{"compound": "InBiS", "space_group": "C2/m", "system": "sheet, 3 layers", "method": "r2SCAN+D3(BJ)+SOC", "mh* (harmonic average over directions) [m₀]": 0.187}